Computed values

DFT (LDA) gives tetragonal BeNa₂Se₄Si (I4̄) a CBM effective mass of 0.23 m₀.

BLYP predicts that orthorhombic B₃N₂P (Imm2) has a bulk modulus of 235 GPa.